First-principles data

strontium magnesium silicide (SrMgSi) (Pnma, #62); r2SCAN meta-GGA; V/N 25.3 Å³ per atom
lithium cadmium chloride (Li2Cd3Cl8) (R-3m, #166); r2SCAN+rVV10; net magnetic moment μ 0.00 Bohr magnetons per atom
calcium magnesium chloride (CaMg2Cl6) (P-31m, #162); DD-RSH-CAM; offset of the lowest direct gap above the band gap calculated with DD-RSH-CAM 0.00 eV
Zr3Hg2H5 (P4/nmm), (001) surface; r2SCAN+rVV10; E_surf 0.78 J/m2
HfNI (Pmmn, #59); r2SCAN+D4; heat of formation -1.69 eV per atom
RbYSeO3Cl2 (P-1, #2); r2SCAN meta-GGA; calculated density 3.19 g cm⁻³; signed distance to the hull of all other phases (positive above) -1 meV atom⁻¹; crystal binding energy relative to isolated atoms 4.54 eV per atom
Ca(PF6)F (P-1); PBEsol, at the excited state's structure; E_CBM − E(Ce³⁺ 5d) 1.50 eV
tetragonal BiLaOS2; r2SCAN+rVV10; exfoliation energy 35.9 meV/Å^2; exfoliation energy without dispersion correction 19.3 meV/Å^2
bismuth scandium oxide (BiScO3) (R-3, #148); HSE06 hybrid DFT; calculated smallest valence-to-conduction band separation at the same k-point 4.60 eV
potassium niobium oxide (KNb2O4) (Pmm2, #25); r2SCAN meta-GGA; maximum atomic magnetic moment μ_max 0.09 Bohr magnetons; volume magnetization μ0M 0.03 T; magnitude of the spin polarisation of the Fermi-level density of states 35 %; magnetic energy difference ΔE = E_other − EFM (lowest-energy other order) 10 meV per magnetic atom
La-Y compound La3Y (Pm-3m, #221); DFT (PBE); heat of formation 0.01 eV per atom
La-Ac-Th compound LaAcTh4 (P3m1, #156); r2SCAN+rVV10; calculated density 10.63 g cm⁻³; crystal binding energy relative to isolated atoms 5.53 eV per atom; density of states at the Fermi energy 1.311 per eV per atom
barium uranium oxide (BaU2O7) (I4/mmm, #139); HSE06 hybrid DFT; calculated smallest valence-to-conduction band separation at the same k-point 3.20 eV
I-WCu2S4; r2SCAN+rVV10; heat of formation -0.52 eV per atom
LiGaGeO4 (P4122); r2SCAN+rVV10; net magnetic moment μ 0.00 Bohr magnetons per atom
Ni2Ce3B2N3 (I4/mmm, #139); r2SCAN meta-GGA; heat of formation -1.23 eV per atom
sodium iron oxide (Na3FeO4) (C2/m, #12); r2SCAN+U (remark: the magnetic order is undecided); maximum atomic magnetic moment μ_max 2.84 Bohr magnetons; volume magnetization μ0M 0.45 T; magnitude of the spin polarisation of the Fermi-level density of states 40 %; magnetic energy difference ΔE = E_other − EFM (lowest-energy other order) 0.0 meV per magnetic atom
mercury tin chloride (HgSnCl6) (R-3, #148), (0001) slab, a different cut; r2SCAN+rVV10 (remark: may be polar); E_surf 0.65 J/m2
AgRb2SbCl6 (P21/c, #14); r2SCAN+rVV10; heat of formation -1.53 eV per atom
NaScSe2 (R-3m); r2SCAN meta-GGA; net magnetic moment μ 0.00 Bohr magnetons per atom
potassium actinium rhodium arsenide (KAcRh4As4) (P4/mmm, #123), (0 0 1) slab; r2SCAN+rVV10; E_surf 0.51 J/m2
Au-Be compound AuBe71 (P-62m, #189); r2SCAN meta-GGA; calculated density 2.38 g cm⁻³; signed distance to the hull of all other phases (positive above) 11 meV atom⁻¹; crystal binding energy relative to isolated atoms 3.79 eV per atom; density of states at the Fermi energy 0.07 per eV per atom
rock-salt CsH (Fm-3m); r2SCAN meta-GGA; heat of formation -0.26 eV per atom; vs experiment: formation enthalpy -54.18 kJ/mol, or -0.2808 eV/atom (298 K)
Sr4NTe2F (P4mm, #99); r2SCAN+rVV10; V/N 27.7 Å³ per atom
Ni2TbB2C (I4/mmm, #139); r2SCAN meta-GGA (remark: 4f moments left out); net magnetic moment μ 0.00 Bohr magnetons per atom
LaNi (Pm-3m), (210) surface, no spin; r2SCAN meta-GGA (remark: perhaps lowered by a distortion); E_surf 0.86 J/m2
sodium rhodium chloride (Na3RhCl6) (P-31c, #163), H interstitial defect; the study of a defect (r2SCAN, against HSE06's band edges); formation energy of the defect with the Fermi level at mid-gap, under growth conditions that favour it 1.58 eV
gadolinium aluminum silicide (GdAlSi) (P-6m2, #187); r2SCAN meta-GGA; net magnetic moment μ 0.00 Bohr magnetons per atom
ordered CuAlSe0.5S1.5 (1 0 0) surface (Pm, #6), against: TiO2; band alignment (HSE06, as a correction to r2SCAN+rVV10); HSE06 electron barrier height Φe from rutile-phase TiO2 1.87 eV; HSE06 hole injection barrier from rutile TiO2 -2.86 eV; min(CBO, VBO) with respect to rutile TiO2 (HSE06) -2.86 eV
doped GaAs layer (d = 0.92 µm, N = 1·10¹⁵ cm⁻³); VASP (PBE); VBR 22.4 V; log10 tunneling leakage at breakdown 2.82 A/cm²; ionization threshold energy for electrons 2.63 eV; electron drift velocity vd at breakdown 0.551 10⁷ cm/s; electric field F at αh = 10⁴ cm⁻¹ 0.215 MV/cm
AgPb4O4Cl (P4/n); r2SCAN+rVV10; net magnetic moment μ 0.00 Bohr magnetons per atom
ThRh3Si2 (P6/mmm); r2SCAN+rVV10; maximum atomic magnetic moment μ_max 0.09 Bohr magnetons; volume magnetization μ0M 0.03 T; magnitude of the spin polarisation of the Fermi-level density of states 15 %; magnetic energy difference ΔE = E_other − EFM (lowest-energy other order) 12.4 meV per magnetic atom